Simulation summary

When the point defect B$_{C}$ in antiperovskite ZnNi$_3$C (1/8 substitution) is calculated with HSE, the substitutional energy is -0.37 eV.
We ran HSE on the point defect S$_{O}$ (next to 1 Mn and 2 Ti) in MnTiO$_4$ (P2$_1$/c) (1/24 substitution) and found that its substitutional energy is 4.77 eV.
When the point defect Mg$_{Pb}$ in PbSe$_2$ (I4/mcm) (1/8 substitution) is calculated with PET-OMat-S (machine-learned potential), the substitutional energy is -0.72 eV.
When the point defect Sb$_{In}$ in InNi$_3$ (P6$_3$/mmc) (1/6 substitution) is calculated with GGA-PBEsol, the substitutional energy is -0.61 eV.
We ran N12 on Ga substituting for Zn (site 1 of 2) in ZnAs2 (P21/c) (1 in 16) (remark: doubtful: it includes the strain energy of another functional's geometry) and found that its substitutional energy is 0.20 eV.
We ran GGA-PBEsol on the point defect Lu$_{Sc}$ (10-fold site) in Pd$_2$Sc$_3$ (R$\bar{3}$) (1/18 substitution) and found that its substitutional energy is 0.05 eV.
We ran HSE06+D3(BJ) on the point defect Bi$_{V}$ (site 2 of 2) in V$_2$Mo$_2$S$_3$Se$_5$ (Pm) (1/4 substitution) (remark: doubtful: it includes the strain energy of another functional's geometry) and found that its substitutional energy is 4.77 eV.
We ran HSE on the point defect K$_{Sr}$ in Pt$_3$SrP (C2/m) (1/6 substitution) (remark: doubtful: the cells may differ in a second way, such as a distortion that only some of them made, so their differences needn't come from the stated change) and found that its substitutional energy is 2.21 eV.